YMgPdIn [F-43m, #216] by HSE -> computed energy band gap 0.00 eV
Ag3ReI2Cl6 [C2/m] by HSE -> computed energy band gap 0.00 eV
Ti2VGa2 [P4/mbm, #127] by r²SCAN -> computed energy band gap 0.00 eV
Ca2Mg(BO3)2 [C2/m, #12] by HSE -> computed energy band gap 6.26 eV
Zr2IrSi [P21/m, #11] by r²SCAN -> computed energy band gap 0.00 eV
LiNpO2(AsO4) [P-1, #2] by r2SCAN+U -> computed energy band gap 2.16 eV
Y6Ni2Rh [Immm, #71] by r²SCAN -> computed energy band gap 0.00 eV
MnP3 [Pnma, #62] by HSE -> computed energy band gap 0.00 eV
C18H14Cl2PdSe2 [P-1] by r2SCAN+rVV10 -> computed energy band gap 2.02 eV
In2S3 (indium sulfide) [C2/m, #12] by HSE -> computed energy band gap 1.43 eV; vs measured: In2S3 (β, I41/amd): band gap 2.0 eV
Zr2Ru5SiB2 [P4/mbm, #127] by r²SCAN -> computed energy band gap 0.00 eV
Sr5Ca [Amm2] by r²SCAN -> computed energy band gap 0.00 eV
C16H10BrNO2 [P-1, #2] by HSE -> computed energy band gap 3.27 eV
Ba8NiAg2 [C2/m, #12] by r2SCAN+rVV10 -> computed energy band gap 0.00 eV
KScW2O8 (potassium scandium tungstate) [C2/c, #15] by HSE -> computed energy band gap 4.70 eV
KNaTl2I4 [P2/m, #10] by HSE -> computed energy band gap 3.51 eV